{"compound": "Mn-Al compound Mn5Al", "space_group": "Cmmm, orthorhombic", "method": "DFT (r2SCAN)", "elastic tensor component C44 [GPa]": 96.4, "elastic tensor component C55 [GPa]": 14.6, "elastic tensor component C66 [GPa]": 97.3}
{"compound": "HfF4·3H2O", "space_group": "P21/c, monoclinic", "method": "r2SCAN+rVV10", "elastic tensor component C46 [GPa]": -9.9}
{"compound": "Ca-Y-Al compound Ca3YAl8", "space_group": "P3m1, trigonal", "method": "DFT (r2SCAN)", "elastic tensor component C11 [GPa]": 138, "elastic tensor component C12 [GPa]": 32.3, "elastic tensor component C13 [GPa]": 34.6, "elastic tensor component C33 [GPa]": 114, "elastic tensor component C44 [GPa]": 49.2, "elastic tensor component C14 [GPa]": 0.1}
{"compound": "strontium copper scandium sulfide SrCuScS3", "space_group": "P21/m, monoclinic", "method": "DFT (r2SCAN)", "elastic tensor component C11 [GPa]": 90.2, "elastic tensor component C12 [GPa]": 38.6, "elastic tensor component C13 [GPa]": 46.5, "elastic tensor component C22 [GPa]": 145, "elastic tensor component C23 [GPa]": 33.4, "elastic tensor component C33 [GPa]": 117}
{"compound": "platinum indium germanide Pt6InGe", "space_group": "P4/mmm, tetragonal", "method": "DFT (r2SCAN)", "elastic tensor component C11 [GPa]": 286, "elastic tensor component C12 [GPa]": 203, "elastic tensor component C13 [GPa]": 187, "elastic tensor component C33 [GPa]": 303, "elastic tensor component C44 [GPa]": 75.1, "elastic tensor component C66 [GPa]": 76.0}
{"compound": "GeVO2", "space_group": "C2/m, monoclinic", "method": "r2SCAN+U", "elastic tensor component C46 [GPa]": -9.2}
{"compound": "RhSbS4", "space_group": "C2/m", "method": "r2SCAN+rVV10", "elastic tensor component C11 [GPa]": 34.7, "elastic tensor component C12 [GPa]": 14.3, "elastic tensor component C13 [GPa]": 18.5, "elastic tensor component C22 [GPa]": 166, "elastic tensor component C23 [GPa]": 41.7, "elastic tensor component C33 [GPa]": 171}
{"compound": "K-Sr-Bi compound KSrBi", "space_group": "Pnma, orthorhombic", "method": "r2SCAN+rVV10", "elastic tensor component C11 [GPa]": 20.3, "elastic tensor component C12 [GPa]": 13.4, "elastic tensor component C13 [GPa]": 14.0, "elastic tensor component C22 [GPa]": 37.3, "elastic tensor component C23 [GPa]": 20.9, "elastic tensor component C33 [GPa]": 38.1}
{"compound": "copper ruthenium fluoride CuRuF7", "space_group": "Imma, orthorhombic", "method": "DFT (r2SCAN)", "elastic tensor component C44 [GPa]": 12.6, "elastic tensor component C55 [GPa]": 14.9, "elastic tensor component C66 [GPa]": 13.5}
{"compound": "C7H14N4O5S", "space_group": "P1, triclinic", "method": "r2SCAN+rVV10", "elastic tensor component C11 [GPa]": 41.4, "elastic tensor component C12 [GPa]": 29.3, "elastic tensor component C13 [GPa]": 14.4, "elastic tensor component C22 [GPa]": 37.7, "elastic tensor component C23 [GPa]": 19.9, "elastic tensor component C33 [GPa]": 38.6}
{"compound": "zinc phosphide Zn7P10", "space_group": "Fdd2, orthorhombic", "method": "DFT (r2SCAN)", "elastic tensor component C11 [GPa]": 146, "elastic tensor component C12 [GPa]": 43.5, "elastic tensor component C13 [GPa]": 59.7, "elastic tensor component C22 [GPa]": 145, "elastic tensor component C23 [GPa]": 47.0, "elastic tensor component C33 [GPa]": 101}
{"compound": "bismuth aluminum telluride BiAl2Te4", "space_group": "P4/nnc, tetragonal", "method": "r2SCAN+rVV10", "elastic tensor component C11 [GPa]": 41.8, "elastic tensor component C12 [GPa]": 4.8, "elastic tensor component C13 [GPa]": 10.8, "elastic tensor component C33 [GPa]": 65.8, "elastic tensor component C44 [GPa]": 17.1, "elastic tensor component C66 [GPa]": 13.1}